Simulation summary

* WRuN₂ (P3m1), at 10 GPa: r²SCAN average DOS within approximately ±0.2 eV of the Fermi level 0.553 states/eV per atom